First-principles data

single Re adatom supported on a WS₂ monolayer sheet; transition-state theory on r2SCAN+rVV10 (remark: this method missed its lab check on barriers; the adatom is metastable, as it's lower once it enters or rearranges the surface; assumes that the spin changes freely along the path); k_hop per path along the easiest direction (T = 25 °C) 980 s⁻¹; k_hop per path along the easiest direction (T = 100 °C) 130000 s⁻¹; k_hop per path along the easiest direction (T = 250 °C) 3.2e+07 s⁻¹; k_hop per path along the easiest direction (T = 400 °C) 6.9e+08 s⁻¹
amorphous In-Ga-Zn oxide (In:Ga:Zn = 3:2:1), In atom (bonded to 6 O; 3.94 Å from the defect) at interstitial H (charge -1; as a hydroxyl; nearest metals Ga at 2.3 Å, Ga at 2.5 Å, In at 2.6 Å, In at 3.1 Å and In at 3.2 Å); r²SCAN (remark: such values missed their lab check, which had only other elements; a learned potential made the glass; metals trap two of the electrons, and in HSE06 such forms are almost never as stable as charge +1; includes a lasting rearrangement of the glass); ¹¹⁵In nuclear quadrupole coupling constant (C_Q) -186 MHz; η (EFG) 0.82
aqueous cleavage of the Ge-S bond of Ge(OH)3-SGeH3 (a cluster model of sulfur-passivated germanium) by H3PO4, 3 further explicit waters, etchant at 1 mol/L, associative path; ωB97M-V/C-PCM//B3LYP-D4 (remark: this method missed its lab check); reactant-complex free energy at 25 °C, referenced to the free reactants 24.3 kJ mol⁻¹
amorphous InGaZnO4, Zn atom (bonded to 4 O; to 5 O without the defect; 2.38 Å from the defect) at an O vacancy with one H 3.5 Å away (charge -1; as H on metal; the missing O was bonded to 3 In and 1 Zn; the metals nearest to the vacant site are Zn at 1.5 Å, Zn at 1.7 Å, Zn at 1.8 Å, Zn at 2.4 Å and Zn at 3.2 Å); r²SCAN (remark: such values missed their lab check; a learned potential made the glass; metals trap two of the electrons, and in HSE06 such forms are almost never as stable as charge +1; includes a lasting rearrangement of the glass); ⁶⁷Zn C_Q 26.8 MHz; η (EFG) 0.29
pristine β-Ga₂O₃(010), surface Ga atom (bonded to 3 O, and to F of the adsorbate; 0.1 Å below the adsorbate-free surface's top heavy atom; Ga-O 1.76 to 1.87 Å, Ga-adsorbate F 1.97 Å) beside reacted HF (split into F (on Ga) and H (on O)), coverage 0.73 per nm²; PBEsol ΔSCF on r2SCAN+rVV10 geometries (remark: its lab check passed, but had no case like this; the surface is metastable, as it has a lower form; other products may be lower); Ga 2p3/2 core-level shift with respect to the substrate line 0.29 eV
gas-phase dissociative electron attachment e⁻ + Ni(Me-amd)2 → Ni(Me-amd)⁻ (rearranged) + Me-amd, Me-amd: N,N'-dimethylacetamidinato; B2GP-PLYP-D3(BJ)//ωB97X-D3(BJ) (remark: not checked against measurements; lacks the spin-orbit correction); thermochemical threshold Eth(0 K) 3.02 eV
tetragonal elemental tantalum (space group P4₂/mnm), boron at an interstitial site, under 1 bar each of B2H6 and H2, if no compound forms; r²SCAN (remark: this method missed its lab check on heats of solution; beyond the dilute limit, so only a formal value); log₁₀ solubility of B (B/host atomic ratio) at 100 °C 11.4; log₁₀ solubility of B (B/host atomic ratio) at 400 °C 8.4; log₁₀ solubility of B (B/host atomic ratio) at 800 °C 7.1
atomic C adsorbed on ferromagnetic Ni(111), 2.1 C atoms/nm², most stable site; rev-vdW-DF2; maximum atomic displacement d_max in the host 0.09 angstrom; host-lattice strain energy 0.11 eV
MFM capacitor at V = 0 (film: Pca21 HfO₂ (001), both electrodes: W (110)), 8 cation planes thick, bcc W strained to fit the film, abrupt single-domain model, polarization counted from cubic fluorite, with 1/2 H added for each outermost cation at its top interface, at the bottom electrode; PBEsol with a finer k-mesh on r2SCAN+rVV10 geometries (remark: the same calculation in r2SCAN+rVV10 missed its lab check; includes any change in the interface's bonding); ferroelectric modulation of the electron barrier height (polarisation away from minus towards the electrode) -0.42 eV
N on O's site near the interface of amorphous Al2O3 on amorphous InGaZnO4, 6.6 Å into the amorphous InGaZnO4 from interface 2; HSE (remark: one site in one model; a metastable level; the glass itself may hold the carrier; includes a wider rearrangement of the stack; its depth differs with its charge; this method missed its lab check); E(+1/0) − EV, with EV of amorphous InGaZnO₄ 1.86 eV
gaseous SnCl3(OSiH3), name: trichloro(siloxo)tin; binary-encounter-Bethe (BEB) theory on G0W0 levels//ωB97X-D3(BJ) (remark: this method missed its lab check); maximum total electron-impact ionization cross section 18.6 Å²
zinc blende Al0.75Sc0.25N with Hf on 2.08% of the cation sites and C on 2.08% of the anion sites, stress-free, one quasi-random Al35Sc12HfCN47 cell; r²SCAN (remark: not checked against measurements); lattice parameter a 4.513 angstrom
the second transition state in the aqueous oxidation of the Si-H bond of Si(SiH3)2(OH)-H (a cluster model of silicon) by H2O2, 3 further explicit waters, etchant at 1 mol/L, multistep oxidation; at this point: H-O forms, Si-H breaks, O-O breaks and H transfer; ωB97M-V/SMD//B3LYP-D4; Si-H Wiberg bond order (bond to the leaving group) 0.56; IAO net charge q(Si) of the central atom 0.85 e; intrinsic atomic orbital (IAO) charge of the departing hydrogen -0.19 e
a-In-Ga-O (cation ratio In:Ga = 1:5), H atom (neighbours In at 1.76 Å (which has 4 O); nearest O at 2.58 and 2.61 Å) at interstitial H (charge -1; as H on metal; nearest metals In at 1.8 Å, Ga at 2.5 Å, Ga at 2.7 Å, Ga at 2.9 Å and Ga at 3.0 Å); r²SCAN (remark: such values missed their lab check, which had only other elements; a learned potential made the glass; usually not the lowest form at this charge); C_Q(²H) 0.051 MHz; η (EFG) 0.13
HfO2 (space group Pca21), F on O's site next to Sr on Hf's site, charge 0, spin 1/2, on the O site with 3 Hf at a mean 2.10 Å, about C1 symmetry, nucleus: Sr with 7 O at 2.31 to 3.04 Å and 1 F at 2.44 Å, part of the defect, 2.33 Å from the atom with the most spin; PBEsol on HSE06 geometries (remark: this charge is never the stable one; the electron may be partly the host's own); nuclear quadrupole coupling constant of ⁸⁷Sr -68.5 MHz; local spin population from Voronoi analysis 0.022 electrons
EtSH adsorbed on bare tetragonal SrTiO3(001), SrO-ended, coverage 0.83 per nm², intact; ωB97M-V//r2SCAN+rVV10 (remark: not checked against measurements; the real surface's reconstruction is left out; at best metastable, as a reacted form is lower in r2SCAN+rVV10); adsorption energy, defined as E(adsorbate/surface) − E(surface) − E(free adsorbate) -0.66 eV